Relaxed structures from a DFT study of these cases:
- a 2-atom Re cluster on bare β-Si3N4(0001)
- a single Re adatom on bare β-Si3N4(0001)
- a 3-atom Re cluster on bare β-Si3N4(0001)
- a 4-atom Re cluster on bare β-Si3N4(0001)
- a 5-atom Re cluster on bare β-Si3N4(0001)
- a 6-atom Re cluster on bare β-Si3N4(0001)

They can include metastable forms and reference structures, such as a clean host or a free molecule. Learned potentials proposed many of the starting structures, and made any amorphous part.

A slab (H18N60ReSi45, net moment 3 μB), relaxed in r2SCAN+rVV10 with the first 60 atoms held:
124
Lattice="13.1581 0 0 -6.5791 11.3953 0 0 0 25.8" pbc="T T F"
H 10.907 0.976 2
H 6.859 1.36 2
H 1.971 1.461 2
H 4.328 4.775 2
H 0.28 5.159 2
H 8.55 5.26 2
H -2.251 8.573 2
H 6.859 8.957 2
H 1.971 9.058 2
H 4.547 1.866 2.36
H -0.658 2.726 2.36
H 9.269 3.005 2.36
H -2.032 5.664 2.36
H 5.922 6.525 2.36
H 2.69 6.803 2.36
H 4.547 9.463 2.36
H -0.657 10.323 2.36
H -3.889 10.601 2.36
N 8.772 0 3.197
Si 10.487 0.212 3.197
Si 7.731 1.379 3.197
Si 1.52 2.207 3.197
N -0.204 2.392 3.197
N 4.609 2.426 3.197
N 8.752 2.779 3.197
N 2.193 3.798 3.197
Si 3.908 4.011 3.197
Si 1.152 5.177 3.197
Si 8.099 6.006 3.197
N -1.97 6.225 3.197
N 6.376 6.19 3.197
N 2.173 6.577 3.197
N -4.386 7.597 3.197
Si -2.672 7.809 3.197
Si 7.731 8.975 3.197
Si 1.52 9.804 3.197
N -0.204 9.989 3.197
N 4.609 10.023 3.197
N -4.406 10.375 3.197
N 4.386 0 4.649
N 10.985 1.02 4.649
N 1.97 1.372 4.649
N 6.782 1.406 4.649
Si 5.059 1.591 4.649
Si -1.152 2.42 4.649
Si 9.251 3.586 4.649
N -2.193 3.798 4.649
N 4.406 4.818 4.649
N 0.203 5.205 4.649
N 8.549 5.171 4.649
Si -1.52 5.39 4.649
Si 5.427 6.218 4.649
Si 2.672 7.384 4.649
N 4.386 7.597 4.649
N -2.173 8.617 4.649
N 1.97 8.969 4.649
N 6.782 9.003 4.649
Si 5.059 9.188 4.649
Si -1.152 10.017 4.649
Si -3.908 11.183 4.649
Si 8.081 6.039 6.043
Si 10.497 0.19 6.075
Si 7.745 1.387 6.09
Si 1.491 2.217 6.072
N -0.237 2.352 6.116
N 4.62 2.415 6.093
N 8.734 2.819 6.111
N 2.174 3.81 6.111
Si 3.901 3.994 6.096
Si 1.163 5.22 6.083
N -1.916 6.215 6.12
N 6.358 6.167 6.119
N 2.159 6.64 6.128
N -4.382 7.623 6.101
Si -2.647 7.782 6.073
Si 7.739 9.011 6.074
Si 1.493 9.797 6.081
N -0.234 9.937 6.114
N 4.666 10.018 6.12
N -4.443 10.432 6.119
N 2.198 11.383 6.105
N 10.855 1.071 7.543
N 6.794 1.286 7.503
N 2.053 1.461 7.546
Si 5.08 1.532 7.543
N 4.289 4.847 7.529
N 8.698 5.3 7.475
Si -1.168 2.402 7.64
Si 9.237 3.64 7.588
N 10.953 3.789 7.633
N 0.236 5.135 7.565
Si 5.393 6.163 7.617
N -2.259 8.622 7.552
N 6.812 8.894 7.569
N 2.034 9.061 7.572
Si -1.166 9.998 7.637
Si -3.922 11.22 7.633
N -2.212 11.371 7.58
Si -1.497 5.373 7.652
Si 2.677 7.42 7.667
N 4.418 7.592 7.662
Si 5.07 9.196 7.655
Si 10.375 0.017 8.781
Si 1.358 2.397 8.781
Si 1.399 5.246 8.809
Si 8.008 6.133 8.752
Si -2.701 7.58 8.803
Si -5.197 9.083 8.793
Si 1.335 10.034 8.797
N 4.739 2.469 8.918
Si 7.621 1.546 9.038
N -0.225 2.366 9.026
N 8.41 3.059 8.954
N 6.425 5.821 8.996
N -0.248 9.974 9.04
N 4.609 10.05 9.025
N -4.397 10.439 9.049
Si 3.996 3.995 9.053
N -1.971 6.181 9.058
N 2.181 6.62 9.055
N 8.724 0.105 9.268
N 2.219 3.798 9.278
N 8.758 7.603 9.26
Re 6.341 3.57 9.57

A slab (H18N60ReSi45, net moment 3 μB), relaxed in PBEsol with the first 60 atoms held:
124
Lattice="13.1581 0 0 -6.5791 11.3953 0 0 0 25.8" pbc="T T F"
H 10.907 0.976 2
H 6.859 1.36 2
H 1.971 1.461 2
H 4.328 4.775 2
H 0.28 5.159 2
H 8.55 5.26 2
H -2.251 8.573 2
H 6.859 8.957 2
H 1.971 9.058 2
H 4.547 1.866 2.36
H -0.658 2.726 2.36
H 9.269 3.005 2.36
H -2.032 5.664 2.36
H 5.922 6.525 2.36
H 2.69 6.803 2.36
H 4.547 9.463 2.36
H -0.657 10.323 2.36
H -3.889 10.601 2.36
N 8.772 0 3.197
Si 10.487 0.212 3.197
Si 7.731 1.379 3.197
Si 1.52 2.207 3.197
N -0.204 2.392 3.197
N 4.609 2.426 3.197
N 8.752 2.779 3.197
N 2.193 3.798 3.197
Si 3.908 4.011 3.197
Si 1.152 5.177 3.197
Si 8.099 6.006 3.197
N -1.97 6.225 3.197
N 6.376 6.19 3.197
N 2.173 6.577 3.197
N -4.386 7.597 3.197
Si -2.672 7.809 3.197
Si 7.731 8.975 3.197
Si 1.52 9.804 3.197
N -0.204 9.989 3.197
N 4.609 10.023 3.197
N -4.406 10.375 3.197
N 4.386 0 4.649
N 10.985 1.02 4.649
N 1.97 1.372 4.649
N 6.782 1.406 4.649
Si 5.059 1.591 4.649
Si -1.152 2.42 4.649
Si 9.251 3.586 4.649
N -2.193 3.798 4.649
N 4.406 4.818 4.649
N 0.203 5.205 4.649
N 8.549 5.171 4.649
Si -1.52 5.39 4.649
Si 5.427 6.218 4.649
Si 2.672 7.384 4.649
N 4.386 7.597 4.649
N -2.173 8.617 4.649
N 1.97 8.969 4.649
N 6.782 9.003 4.649
Si 5.059 9.188 4.649
Si -1.152 10.017 4.649
Si -3.908 11.183 4.649
Si 10.498 0.194 6.082
Si 7.742 1.382 6.098
Si 1.495 2.215 6.079
N -0.235 2.349 6.121
N 4.618 2.419 6.099
N 8.732 2.814 6.114
N 2.17 3.811 6.122
Si 3.898 3.998 6.102
Si 1.157 5.221 6.092
Si 8.085 6.041 6.051
N -1.912 6.217 6.128
N 6.36 6.167 6.124
N 2.156 6.644 6.137
N -4.38 7.626 6.113
Si -2.645 7.787 6.083
Si 7.734 9.01 6.083
Si 1.496 9.793 6.09
N -0.234 9.933 6.122
N 4.668 10.02 6.127
N -4.447 10.433 6.125
N 2.2 11.38 6.118
N 6.789 1.269 7.513
N 4.275 4.862 7.534
N 8.72 5.302 7.476
N 10.851 1.083 7.55
N 2.066 1.459 7.555
Si 5.076 1.539 7.556
Si 9.238 3.633 7.591
N 10.954 3.787 7.648
N 0.23 5.132 7.579
Si 5.4 6.164 7.623
N -2.259 8.63 7.566
N 6.802 8.882 7.577
N 2.043 9.06 7.587
Si -3.924 11.209 7.645
N -2.213 11.372 7.597
Si -1.156 2.406 7.651
Si -1.507 5.379 7.665
Si 2.678 7.411 7.682
N 4.42 7.591 7.679
Si 5.06 9.202 7.666
Si -1.156 10.004 7.652
Si 10.367 0.022 8.788
Si 1.366 2.402 8.79
Si 1.406 5.238 8.82
Si 8.025 6.101 8.782
Si -2.714 7.579 8.816
Si -5.198 9.073 8.801
Si 1.34 10.05 8.806
N 4.77 2.49 8.94
N 8.373 3.085 8.956
N 6.427 5.768 9.002
Si 7.596 1.555 9.057
N -0.223 2.369 9.052
Si 4.008 4.019 9.07
N -1.985 6.172 9.088
N 2.192 6.617 9.086
N -0.249 9.981 9.07
N 4.603 10.049 9.051
N -4.396 10.435 9.074
N 8.72 0.126 9.298
N 2.231 3.796 9.311
N 8.746 7.593 9.295
Re 6.351 3.601 9.587

A slab (H18N60ReSi45, net moment 3 μB), relaxed in rev-vdW-DF2 with the first 60 atoms held:
124
Lattice="13.1581 0 0 -6.5791 11.3953 0 0 0 25.8" pbc="T T F"
H 10.907 0.976 2
H 6.859 1.36 2
H 1.971 1.461 2
H 4.328 4.775 2
H 0.28 5.159 2
H 8.55 5.26 2
H -2.251 8.573 2
H 6.859 8.957 2
H 1.971 9.058 2
H 4.547 1.866 2.36
H -0.658 2.726 2.36
H 9.269 3.005 2.36
H -2.032 5.664 2.36
H 5.922 6.525 2.36
H 2.69 6.803 2.36
H 4.547 9.463 2.36
H -0.657 10.323 2.36
H -3.889 10.601 2.36
N 8.772 0 3.197
Si 10.487 0.212 3.197
Si 7.731 1.379 3.197
Si 1.52 2.207 3.197
N -0.204 2.392 3.197
N 4.609 2.426 3.197
N 8.752 2.779 3.197
N 2.193 3.798 3.197
Si 3.908 4.011 3.197
Si 1.152 5.177 3.197
Si 8.099 6.006 3.197
N -1.97 6.225 3.197
N 6.376 6.19 3.197
N 2.173 6.577 3.197
N -4.386 7.597 3.197
Si -2.672 7.809 3.197
Si 7.731 8.975 3.197
Si 1.52 9.804 3.197
N -0.204 9.989 3.197
N 4.609 10.023 3.197
N -4.406 10.375 3.197
N 4.386 0 4.649
N 10.985 1.02 4.649
N 1.97 1.372 4.649
N 6.782 1.406 4.649
Si 5.059 1.591 4.649
Si -1.152 2.42 4.649
Si 9.251 3.586 4.649
N -2.193 3.798 4.649
N 4.406 4.818 4.649
N 0.203 5.205 4.649
N 8.549 5.171 4.649
Si -1.52 5.39 4.649
Si 5.427 6.218 4.649
Si 2.672 7.384 4.649
N 4.386 7.597 4.649
N -2.173 8.617 4.649
N 1.97 8.969 4.649
N 6.782 9.003 4.649
Si 5.059 9.188 4.649
Si -1.152 10.017 4.649
Si -3.908 11.183 4.649
Si 10.498 0.193 6.088
Si 7.739 1.385 6.105
Si 1.494 2.215 6.085
N -0.237 2.35 6.128
N 4.622 2.417 6.107
N 8.731 2.819 6.122
N 2.172 3.811 6.123
Si 3.903 3.999 6.109
Si 1.158 5.221 6.098
Si 8.084 6.037 6.058
N -1.913 6.215 6.132
N 6.357 6.165 6.131
N 2.157 6.644 6.141
N -4.381 7.624 6.114
Si -2.645 7.786 6.088
Si 7.736 9.011 6.089
Si 1.495 9.793 6.095
N -0.235 9.933 6.127
N 4.668 10.018 6.133
N -4.444 10.434 6.131
N 2.198 11.382 6.116
N 6.795 1.273 7.53
N 8.71 5.303 7.494
N 10.851 1.074 7.563
N 2.058 1.463 7.567
Si 5.079 1.54 7.569
Si 9.235 3.635 7.606
N 4.279 4.854 7.552
N 0.232 5.135 7.589
Si 5.4 6.162 7.636
N -2.257 8.625 7.575
N 6.811 8.889 7.589
N 2.039 9.06 7.595
N -2.212 11.373 7.603
Si -1.161 2.399 7.662
N 10.954 3.787 7.655
Si -1.504 5.378 7.673
Si 2.676 7.414 7.69
N 4.42 7.592 7.685
Si 5.069 9.2 7.677
Si -1.159 10 7.66
Si -3.925 11.216 7.655
Si 10.384 0.024 8.823
Si 1.361 2.385 8.824
Si 8.029 6.11 8.807
Si -5.211 9.086 8.838
Si 1.342 10.026 8.841
Si 1.387 5.246 8.854
Si -2.696 7.594 8.851
N 4.756 2.482 8.96
N 8.391 3.07 8.982
N 6.428 5.794 9.027
Si 7.603 1.545 9.081
N -0.233 2.363 9.07
Si 4.001 4.015 9.094
N -1.986 6.171 9.1
N 2.19 6.621 9.099
N -0.253 9.976 9.083
N 4.615 10.043 9.069
N -4.392 10.444 9.092
N 8.726 0.11 9.314
N 2.219 3.796 9.323
N 8.754 7.605 9.311
Re 6.35 3.594 9.634

A slab (H18N60Re2Si45), relaxed in r2SCAN+rVV10 with the first 60 atoms held:
125
Lattice="13.1581 0 0 -6.5791 11.3953 0 0 0 25.8" pbc="T T F"
H 10.907 0.976 2
H 6.859 1.36 2
H 1.971 1.461 2
H 4.328 4.775 2
H 0.28 5.159 2
H 8.55 5.26 2
H -2.251 8.573 2
H 6.859 8.957 2
H 1.971 9.058 2
H 4.547 1.866 2.36
H -0.658 2.726 2.36
H 9.269 3.005 2.36
H -2.032 5.664 2.36
H 5.922 6.525 2.36
H 2.69 6.803 2.36
H 4.547 9.463 2.36
H -0.657 10.323 2.36
H -3.889 10.601 2.36
N 8.772 0 3.197
Si 10.487 0.212 3.197
Si 7.731 1.379 3.197
Si 1.52 2.207 3.197
N -0.204 2.392 3.197
N 4.609 2.426 3.197
N 8.752 2.779 3.197
N 2.193 3.798 3.197
Si 3.908 4.011 3.197
Si 1.152 5.177 3.197
Si 8.099 6.006 3.197
N -1.97 6.225 3.197
N 6.376 6.19 3.197
N 2.173 6.577 3.197
N -4.386 7.597 3.197
Si -2.672 7.809 3.197
Si 7.731 8.975 3.197
Si 1.52 9.804 3.197
N -0.204 9.989 3.197
N 4.609 10.023 3.197
N -4.406 10.375 3.197
N 4.386 0 4.649
N 10.985 1.02 4.649
N 1.97 1.372 4.649
N 6.782 1.406 4.649
Si 5.059 1.591 4.649
Si -1.152 2.42 4.649
Si 9.251 3.586 4.649
N -2.193 3.798 4.649
N 4.406 4.818 4.649
N 0.203 5.205 4.649
N 8.549 5.171 4.649
Si -1.52 5.39 4.649
Si 5.427 6.218 4.649
Si 2.672 7.384 4.649
N 4.386 7.597 4.649
N -2.173 8.617 4.649
N 1.97 8.969 4.649
N 6.782 9.003 4.649
Si 5.059 9.188 4.649
Si -1.152 10.017 4.649
Si -3.908 11.183 4.649
N 8.781 0 6.123
Si 10.503 0.197 6.078
Si 7.748 1.393 6.074
Si 1.472 2.196 6.082
N -0.251 2.364 6.128
N 4.656 2.421 6.112
N 8.733 2.823 6.118
N 2.174 3.78 6.123
Si 3.899 3.98 6.063
Si 1.154 5.192 6.119
Si 8.076 6 6.077
N 6.357 6.129 6.108
N -1.936 6.223 6.114
N 2.184 6.583 6.086
N 8.76 7.595 6.117
Si -2.673 7.787 6.082
Si 7.752 9.007 6.068
Si 1.514 9.797 6.111
N -0.221 9.966 6.099
N 4.651 10.027 6.102
N -4.417 10.425 6.118
N 6.81 1.259 7.544
N 4.285 4.838 7.519
Si 2.767 7.409 7.51
N 4.454 7.598 7.514
N -2.335 8.697 7.511
N 2.062 8.987 7.527
N 6.802 8.953 7.522
Si -1.218 10.041 7.522
N 4.385 0.032 7.636
N 10.894 1.028 7.567
N 2 1.427 7.564
Si 5.097 1.614 7.642
N -2.203 3.833 7.649
N 0.247 5.194 7.608
N 8.604 5.244 7.574
Si -1.487 5.406 7.619
Si 5.403 6.17 7.611
Si 5.081 9.189 7.605
Si -3.917 11.209 7.646
Si -1.186 2.416 7.664
Si 9.235 3.596 7.653
Si 7.982 1.358 8.773
Si 1.333 2.387 8.805
Si 3.845 3.784 8.774
Si 7.837 6.143 8.787
Si 7.855 9.079 8.817
Si 3.836 11.343 8.801
N -1.854 6.465 8.936
N 2.358 6.553 8.918
N -0.175 9.703 8.866
N 4.681 2.442 9.033
N 8.745 2.749 9.017
N 6.263 6.1 9.05
Si -2.861 7.881 8.999
N 4.649 9.975 9.027
N -4.37 10.363 9.042
N -0.248 2.392 9.054
Si 1.223 5.295 9.083
Si 1.577 9.546 9.13
N 2.202 3.795 9.266
N 8.618 7.595 9.287
N 2.174 11.294 9.274
Re -0.564 7.933 9.445
Re 1.324 7.359 10.434

A slab (H18N60Re2Si45), relaxed in r2SCAN+rVV10 with the first 60 atoms held:
125
Lattice="13.1581 0 0 -6.5791 11.3953 0 0 0 25.8" pbc="T T F"
H 10.907 0.976 2
H 6.859 1.36 2
H 1.971 1.461 2
H 4.328 4.775 2
H 0.28 5.159 2
H 8.55 5.26 2
H -2.251 8.573 2
H 6.859 8.957 2
H 1.971 9.058 2
H 4.547 1.866 2.36
H -0.658 2.726 2.36
H 9.269 3.005 2.36
H -2.032 5.664 2.36
H 5.922 6.525 2.36
H 2.69 6.803 2.36
H 4.547 9.463 2.36
H -0.657 10.323 2.36
H -3.889 10.601 2.36
N 8.772 0 3.197
Si 10.487 0.212 3.197
Si 7.731 1.379 3.197
Si 1.52 2.207 3.197
N -0.204 2.392 3.197
N 4.609 2.426 3.197
N 8.752 2.779 3.197
N 2.193 3.798 3.197
Si 3.908 4.011 3.197
Si 1.152 5.177 3.197
Si 8.099 6.006 3.197
N -1.97 6.225 3.197
N 6.376 6.19 3.197
N 2.173 6.577 3.197
N -4.386 7.597 3.197
Si -2.672 7.809 3.197
Si 7.731 8.975 3.197
Si 1.52 9.804 3.197
N -0.204 9.989 3.197
N 4.609 10.023 3.197
N -4.406 10.375 3.197
N 4.386 0 4.649
N 10.985 1.02 4.649
N 1.97 1.372 4.649
N 6.782 1.406 4.649
Si 5.059 1.591 4.649
Si -1.152 2.42 4.649
Si 9.251 3.586 4.649
N -2.193 3.798 4.649
N 4.406 4.818 4.649
N 0.203 5.205 4.649
N 8.549 5.171 4.649
Si -1.52 5.39 4.649
Si 5.427 6.218 4.649
Si 2.672 7.384 4.649
N 4.386 7.597 4.649
N -2.173 8.617 4.649
N 1.97 8.969 4.649
N 6.782 9.003 4.649
Si 5.059 9.188 4.649
Si -1.152 10.017 4.649
Si -3.908 11.183 4.649
N 8.766 0.026 6.123
Si 10.498 0.203 6.119
Si 7.745 1.425 6.081
Si 1.501 2.219 6.083
N -0.223 2.364 6.114
N 4.657 2.411 6.118
N 8.751 2.834 6.128
N 2.196 3.809 6.119
Si 3.923 3.977 6.068
Si 1.158 5.199 6.077
Si 8.076 5.999 6.078
N -1.922 6.22 6.118
N 6.357 6.151 6.102
N 2.13 6.623 6.108
N 8.768 7.589 6.122
Si -2.667 7.788 6.075
Si 7.727 8.984 6.111
Si 1.498 9.827 6.062
N -0.231 9.952 6.112
N 4.61 10.012 6.086
N -4.417 10.403 6.099
N 2.12 1.473 7.514
N 4.353 4.826 7.522
N 4.353 7.539 7.52
N -2.316 8.668 7.544
N 6.753 8.915 7.529
N 2.05 9.065 7.519
Si 5.033 9.094 7.511
Si -3.853 11.227 7.523
N 10.953 0.988 7.608
N 6.815 1.353 7.563
Si 5.087 1.587 7.646
Si -1.156 2.383 7.618
N -2.159 3.791 7.648
N 0.239 5.119 7.575
N 8.6 5.245 7.567
Si 5.417 6.199 7.605
Si 2.642 7.43 7.611
Si -1.151 9.973 7.642
N -2.165 11.381 7.636
Si 9.264 3.617 7.663
Si -1.503 5.398 7.654
Si 7.979 1.45 8.804
Si 3.936 3.849 8.816
Si 1.403 5.337 8.786
Si 7.904 6.201 8.8
Si -2.814 7.602 8.773
Si 1.353 9.971 8.774
N -0.057 2.175 8.936
N 4.495 9.876 8.919
N -4.666 10.492 8.868
Si 1.669 2.339 9
N 4.585 2.401 9.042
N -1.991 6.247 9.017
N 6.313 6.18 9.027
N 2.152 6.721 9.05
N -0.227 9.918 9.033
Si 10.551 0.094 9.084
N 8.773 2.817 9.053
Si 7.484 9.054 9.13
N 2.269 3.934 9.287
N 8.695 7.663 9.276
N 2.184 11.389 9.266
Re 0.572 0.32 9.445
Re 5.71 10.371 10.434

A slab (H18N60Re2Si45, net moment 2 μB), relaxed in r2SCAN+rVV10 with the first 60 atoms held:
125
Lattice="13.1581 0 0 -6.5791 11.3953 0 0 0 25.8" pbc="T T F"
H 10.907 0.976 2
H 6.859 1.36 2
H 1.971 1.461 2
H 4.328 4.775 2
H 0.28 5.159 2
H 8.55 5.26 2
H -2.251 8.573 2
H 6.859 8.957 2
H 1.971 9.058 2
H 4.547 1.866 2.36
H -0.658 2.726 2.36
H 9.269 3.005 2.36
H -2.032 5.664 2.36
H 5.922 6.525 2.36
H 2.69 6.803 2.36
H 4.547 9.463 2.36
H -0.657 10.323 2.36
H -3.889 10.601 2.36
N 8.772 0 3.197
Si 10.487 0.212 3.197
Si 7.731 1.379 3.197
Si 1.52 2.207 3.197
N -0.204 2.392 3.197
N 4.609 2.426 3.197
N 8.752 2.779 3.197
N 2.193 3.798 3.197
Si 3.908 4.011 3.197
Si 1.152 5.177 3.197
Si 8.099 6.006 3.197
N -1.97 6.225 3.197
N 6.376 6.19 3.197
N 2.173 6.577 3.197
N -4.386 7.597 3.197
Si -2.672 7.809 3.197
Si 7.731 8.975 3.197
Si 1.52 9.804 3.197
N -0.204 9.989 3.197
N 4.609 10.023 3.197
N -4.406 10.375 3.197
N 4.386 0 4.649
N 10.985 1.02 4.649
N 1.97 1.372 4.649
N 6.782 1.406 4.649
Si 5.059 1.591 4.649
Si -1.152 2.42 4.649
Si 9.251 3.586 4.649
N -2.193 3.798 4.649
N 4.406 4.818 4.649
N 0.203 5.205 4.649
N 8.549 5.171 4.649
Si -1.52 5.39 4.649
Si 5.427 6.218 4.649
Si 2.672 7.384 4.649
N 4.386 7.597 4.649
N -2.173 8.617 4.649
N 1.97 8.969 4.649
N 6.782 9.003 4.649
Si 5.059 9.188 4.649
Si -1.152 10.017 4.649
Si -3.908 11.183 4.649
N 8.766 0.026 6.123
Si 10.499 0.204 6.121
Si 7.744 1.425 6.082
Si 1.5 2.219 6.082
N -0.223 2.364 6.113
N 4.657 2.411 6.117
N 8.751 2.834 6.128
N 2.196 3.809 6.118
Si 3.923 3.977 6.068
Si 1.158 5.2 6.077
Si 8.076 5.999 6.078
N -1.921 6.22 6.118
N 6.357 6.151 6.102
N 2.13 6.624 6.109
N 8.768 7.589 6.121
Si -2.668 7.788 6.074
Si 7.727 8.983 6.112
Si 1.498 9.827 6.063
N -0.231 9.951 6.112
N 4.61 10.012 6.087
N -4.417 10.402 6.098
N 2.119 1.469 7.513
N 4.354 4.827 7.522
N 4.354 7.54 7.519
N -2.316 8.667 7.544
N 6.755 8.913 7.53
N 2.049 9.064 7.519
Si 5.035 9.096 7.513
Si -3.851 11.224 7.523
N 10.951 0.991 7.61
N 6.813 1.355 7.563
Si 5.085 1.586 7.646
Si -1.157 2.386 7.616
N -2.16 3.792 7.647
N 0.24 5.12 7.575
N 8.601 5.245 7.566
Si 5.418 6.201 7.606
Si 2.643 7.43 7.612
Si -1.151 9.972 7.642
N -2.164 11.38 7.636
Si 9.263 3.617 7.663
Si -1.503 5.399 7.654
Si 7.977 1.45 8.805
Si 3.937 3.853 8.818
Si 1.401 5.337 8.788
Si 7.906 6.199 8.801
Si -2.813 7.601 8.773
Si 1.353 9.971 8.774
N -0.052 2.183 8.93
N 4.502 9.885 8.918
N -4.669 10.492 8.867
Si 1.675 2.341 8.995
N 4.578 2.4 9.041
N -1.987 6.247 9.018
N 6.315 6.176 9.028
N -0.227 9.914 9.034
Si 10.548 0.1 9.093
N 8.772 2.818 9.053
N 2.151 6.721 9.05
Si 7.481 9.048 9.137
N 2.27 3.934 9.291
N 8.697 7.66 9.276
N 2.18 11.39 9.266
Re 0.57 0.328 9.419
Re 5.708 10.39 10.433

A slab (H18N60Re2Si45, net moment 2 μB), relaxed in r2SCAN+rVV10 with the first 60 atoms held:
125
Lattice="13.1581 0 0 -6.5791 11.3953 0 0 0 25.8" pbc="T T F"
H 10.907 0.976 2
H 6.859 1.36 2
H 1.971 1.461 2
H 4.328 4.775 2
H 0.28 5.159 2
H 8.55 5.26 2
H -2.251 8.573 2
H 6.859 8.957 2
H 1.971 9.058 2
H 4.547 1.866 2.36
H -0.658 2.726 2.36
H 9.269 3.005 2.36
H -2.032 5.664 2.36
H 5.922 6.525 2.36
H 2.69 6.803 2.36
H 4.547 9.463 2.36
H -0.657 10.323 2.36
H -3.889 10.601 2.36
N 8.772 0 3.197
Si 10.487 0.212 3.197
Si 7.731 1.379 3.197
Si 1.52 2.207 3.197
N -0.204 2.392 3.197
N 4.609 2.426 3.197
N 8.752 2.779 3.197
N 2.193 3.798 3.197
Si 3.908 4.011 3.197
Si 1.152 5.177 3.197
Si 8.099 6.006 3.197
N -1.97 6.225 3.197
N 6.376 6.19 3.197
N 2.173 6.577 3.197
N -4.386 7.597 3.197
Si -2.672 7.809 3.197
Si 7.731 8.975 3.197
Si 1.52 9.804 3.197
N -0.204 9.989 3.197
N 4.609 10.023 3.197
N -4.406 10.375 3.197
N 4.386 0 4.649
N 10.985 1.02 4.649
N 1.97 1.372 4.649
N 6.782 1.406 4.649
Si 5.059 1.591 4.649
Si -1.152 2.42 4.649
Si 9.251 3.586 4.649
N -2.193 3.798 4.649
N 4.406 4.818 4.649
N 0.203 5.205 4.649
N 8.549 5.171 4.649
Si -1.52 5.39 4.649
Si 5.427 6.218 4.649
Si 2.672 7.384 4.649
N 4.386 7.597 4.649
N -2.173 8.617 4.649
N 1.97 8.969 4.649
N 6.782 9.003 4.649
Si 5.059 9.188 4.649
Si -1.152 10.017 4.649
Si -3.908 11.183 4.649
N 8.78 0.013 6.11
Si 10.509 0.186 6.08
Si 7.742 1.4 6.075
Si 1.479 2.2 6.081
N -0.248 2.344 6.127
N 4.666 2.428 6.115
N 8.724 2.827 6.117
N 2.2 3.78 6.111
Si 3.92 3.989 6.074
Si 1.176 5.182 6.085
Si 8.072 6 6.075
N 6.349 6.134 6.116
N -1.948 6.216 6.104
N 2.179 6.596 6.099
N 8.751 7.594 6.107
Si -2.685 7.783 6.073
Si 7.744 9.011 6.077
Si 1.503 9.819 6.085
N -0.225 9.971 6.1
N 4.673 10.017 6.121
N -4.428 10.434 6.123
N 6.798 1.278 7.549
N 0.232 5.083 7.511
N -2.322 8.673 7.5
N 2.067 9.044 7.504
N 4.387 0.017 7.615
N 10.88 1.014 7.575
N 2.008 1.454 7.571
Si 5.074 1.6 7.64
Si 9.236 3.588 7.646
N 10.951 3.802 7.632
N 4.291 4.862 7.553
N 8.643 5.244 7.558
Si -1.472 5.359 7.573
Si 5.427 6.198 7.639
Si 2.709 7.439 7.554
N 4.416 7.592 7.6
N 6.838 8.928 7.567
Si -1.211 10.003 7.558
Si -1.187 2.393 7.663
Si 5.101 9.181 7.651
Si -3.915 11.224 7.655
Si 7.959 1.376 8.779
Si 1.324 2.413 8.804
Si 3.805 3.798 8.78
Si 7.955 6.188 8.782
Si -5.157 9.047 8.8
Si 3.805 11.322 8.799
N -1.66 6.386 8.934
N 1.991 6.737 8.925
Si -2.571 7.756 8.924
N -0.272 9.634 8.917
N 4.607 2.433 9.024
N 8.747 2.752 9.023
Si 1.112 5.314 8.998
N 6.375 6.193 9.031
Si 1.396 9.651 8.994
N -0.256 2.389 9.061
N 4.64 9.98 9.054
N -4.37 10.416 9.062
N 2.152 3.867 9.279
N -4.307 7.593 9.27
N 2.127 11.292 9.275
Re 0.151 7.542 9.655
Re 0.049 7.585 11.808
